hybrid DFT (HSE06) gives L10 MnRh (P4/mmm, No. 123) a density of electronic states g(E) within roughly 0.2 eV on either side of the Fermi level of 0.486 states/eV per atom, a spin polarization near the Fermi level of 18.70 % and a largest atomic spin magnetic moment of 4.311 μ_B. In experiments on it, the ordered moment is 2.3 μB (tetragonal CuAu (L1_0) type, for Mn, 77 K, neutron diffraction).